## the reactant complex of the gas-phase protolysis Ir(MeCp)(cod) + HCl → Ir(cod)Cl + MeCpH, singlet; MeCpH: 1-methylcyclopentadiene, cod: 1,5-cyclooctadiene
ωB97M-V//ωB97X-D3(BJ) results
remark: not checked against measurements
H_rel (298 K, separated reactants as zero): -31.7 kJ mol⁻¹

## association complex formed by WCl5 and Zn(C2H5)2 in the gas phase before they exchange ligands to yield W(C2H5)Cl4 and Zn(C2H5)Cl, spin doublet
PBE0-D3(BJ)//ωB97X-D3(BJ) results
remark: not checked against measurements; strong spin-orbit coupling is left out
H_rel (298 K, separated reactants as zero): -23.1 kJ mol⁻¹

## product complex of the gas-phase ligand exchange Ni(tmeda)Cl2 + AlH3 → NiH(tmeda)Cl + AlH2Cl, triplet; tmeda: tetramethylethylenediamine
PBE0-D3(BJ)//ωB97X-D3(BJ) results
remark: not checked against measurements
H_rel (298 K, separated reactants as zero): -153.1 kJ mol⁻¹

## reactant complex of the gas-phase insertion Pt(MeCp)(CH3)3 + SiH2 → Pt(SiH2CH3)(MeCp)(CH3)2, total electron spin 0
ωB97M-V//ωB97X-D3(BJ) results
remark: not checked against measurements
H_rel (298 K, separated reactants as zero): -23.9 kJ mol⁻¹

## pre-abstraction complex for MoOCl3 + CH3 → MoOCl2 + CH3Cl (gas phase), triplet spin state
r2SCAN-D4//ωB97X-D3(BJ) results
remark: not checked against measurements
H_rel (298 K, separated reactants as zero): -36.1 kJ mol⁻¹

## complex between the products RhCl2I and HCl of the gas-phase RhCl3 + HI protolysis, total electron spin 0
PW6B95-D3(BJ)//ωB97X-D3(BJ) results
remark: not checked against measurements; a ground state's spin is unsure
H_rel (298 K, separated reactants as zero): -102.4 kJ mol⁻¹

## reactant complex of the gas-phase ligand exchange Ru(EtCp)2 + AlH3 → RuH(EtCp) + AlH2(EtCp), total electron spin 0
r2SCAN-D4//ωB97X-D3(BJ) results
remark: not checked against measurements
H_rel (298 K, separated reactants as zero): -45.7 kJ mol⁻¹

## encounter complex in the gas-phase protolytic reaction of TaCl5 with HCOOH yielding Ta(HCOO)Cl4 and HCl, total electron spin 0
PW6B95-D3(BJ)//ωB97X-D3(BJ) results
remark: not checked against measurements
H_rel (298 K, separated reactants as zero): -81.2 kJ mol⁻¹

## CuCl···CH3CH2I precursor complex on the gas-phase oxidative-addition pathway to Cu(C2H5)ClI, total electron spin 0
PBE0-D3(BJ)//ωB97X-D3(BJ) results
remark: not checked against measurements
H_rel (298 K, separated reactants as zero): -122.7 kJ mol⁻¹

## ligand-exchange intermediate for WF6(g) + BH3(g) → WHF5(g) + BH2F(g), on the singlet surface, new bonds made with the old ones still present
r2SCAN-D4//ωB97X-D3(BJ) results
remark: not checked against measurements
H_rel (298 K, separated reactants as zero): -24.5 kJ mol⁻¹

## IrClF5···TiCl3F product complex formed by gas-phase ligand exchange between IrF6 and TiCl4, S = 3/2
PBE0-D3(BJ)//ωB97X-D3(BJ) results
remark: not checked against measurements; strong spin-orbit coupling is left out
H_rel (298 K, separated reactants as zero): -65.0 kJ mol⁻¹

## reactant complex of the gas-phase ligand exchange MoH2Cp2 + AlCl3 → MoH2CpCl + AlCpCl2, total electron spin 0
PW6B95-D3(BJ)//ωB97X-D3(BJ) results
remark: not checked against measurements
H_rel (298 K, separated reactants as zero): -154.5 kJ mol⁻¹

## the product complex of the gas-phase ligand exchange Cu(iPr-amd) + Zn(C2H5)2 → Cu(C2H5) + Zn(iPr-amd)(C2H5), singlet; iPr-amd: N,N'-diisopropylacetamidinate
ωB97M-V//ωB97X-D3(BJ) results
remark: not checked against measurements
H_rel (298 K, separated reactants as zero): -182.2 kJ mol⁻¹

## TiHBr3···AlH2Br product complex formed by gas-phase ligand exchange between TiBr4 and AlH3, total electron spin 0
PBE0-D3(BJ)//ωB97X-D3(BJ) results
remark: not checked against measurements
H_rel (298 K, separated reactants as zero): -92.6 kJ mol⁻¹

## the product complex of the gas-phase abstraction PtF6 + H → PtF5 + HF, doublet
PW6B95-D3(BJ)//ωB97X-D3(BJ) results
remark: not checked against measurements; strong spin-orbit coupling is left out
H_rel (298 K, separated reactants as zero): -455.6 kJ mol⁻¹

## Co(CH2CHCH2)(CO)2···Si2H6 precursor complex on the gas-phase oxidative-addition pathway to Co(CH2CHCH2)(SiH3)2(CO)2, total electron spin 0
ωB97M-V//ωB97X-D3(BJ) results
remark: not checked against measurements
H_rel (298 K, separated reactants as zero): -33.2 kJ mol⁻¹

## reactant complex of the gas-phase ligand exchange Ta((CH3)3CN)(N(CH3)2)3 + AlH3 → TaH((CH3)3CN)(N(CH3)2)2 + AlH2(N(CH3)2), total electron spin 0
PW6B95-D3(BJ)//ωB97X-D3(BJ) results
remark: not checked against measurements
H_rel (298 K, separated reactants as zero): -174.7 kJ mol⁻¹

## the reactant complex of the gas-phase abstraction Pt(CH3)2(cod) + H → Pt(cyclo[CH2CH2CHCHCH2CHCHCH])(CH3)2 + H2, doublet; cod: 1,5-cyclooctadiene
r2SCAN-D4//ωB97X-D3(BJ) results
remark: not checked against measurements
H_rel (298 K, separated reactants as zero): -105.0 kJ mol⁻¹

## encounter complex in the gas-phase addition reaction of RuOF4 with NH3 yielding Ru(NH2)(OH)F4, total electron spin 0
r2SCAN-D4//ωB97X-D3(BJ) results
remark: not checked against measurements
H_rel (298 K, separated reactants as zero): -98.7 kJ mol⁻¹

## gas-phase association complex of HfI4 and Si(OCH3)(OSiH3)3 preceding formation of Hf(OSi(OSiH3)3)I3 with loss of CH3I, singlet; second reactant: a molecular model of a methoxy group; surface modeled: silica
PBE0-D3(BJ)//ωB97X-D3(BJ) results
remark: not checked against measurements
H_rel (298 K, separated reactants as zero): -91.4 kJ mol⁻¹

## encounter complex of MoCl5 and SiH3OSiOSiH3 on the gas-phase pathway to Mo(SiCl(OSiH3)2)Cl4, doublet; second reactant: a molecular model of a twofold Si, which is a silylene; surface modeled: silica
PBE0-D3(BJ)//ωB97X-D3(BJ) results
remark: not checked against measurements
H_rel (298 K, separated reactants as zero): -65.0 kJ mol⁻¹

## product complex of the gas-phase reaction CoCp(CO)2 + Si(CH3)(OSiH3)3 → Co(CH3)(CO)2 + Si(OSiH3)3(cyclo[CHCHCHCHCH]), singlet; second reactant: a molecular model of a methyl; surface modeled: a low-k organosilicate
ωB97M-V//ωB97X-D3(BJ) results
remark: not checked against measurements
H_rel (298 K, separated reactants as zero): 137.6 kJ mol⁻¹

## the product complex of the gas-phase ligand exchange Pt(CH3)3Cp + AlH3 → PtH(CH3)2Cp + AlH2(CH3), singlet
ωB97M-V//ωB97X-D3(BJ) results
remark: not checked against measurements
H_rel (298 K, separated reactants as zero): -107.5 kJ mol⁻¹

## precursor complex for the gas-phase RhCl(PF3)2 + SiF2 → Rh(SiClF2)(PF3)2 insertion, total electron spin 0
PW6B95-D3(BJ)//ωB97X-D3(BJ) results
remark: not checked against measurements
H_rel (298 K, separated reactants as zero): -153.1 kJ mol⁻¹